- monoclinic Ga3PAsSb (Cm): PBE mean atomic volume 25.0 Å3/atom
- δ-WN (P-6m2), -1% equibiaxial strain in (11-20): PBEsol (remark: without LO-TO splitting) highest phonon wavenumber at q = 0 (without LO–TO splitting) 502 cm⁻¹
- cubic TaCu (Pm-3m), initial structure: CsCl type: PET-OMat-S (machine-learned potential) E_form 0.19 eV per atom
- trigonal CuCo (P3m1), keeping the RhCo lattice: LDA near-Fermi-level density of states (DOS, window half-width ≈ 0.2 eV) 0.646 states/eV per atom, average vF 4.136 10⁵ m/s, spin polarisation of the electronic states near the Fermi level -46.22 %, maximum site-projected spin moment 1.685 Bohr magnetons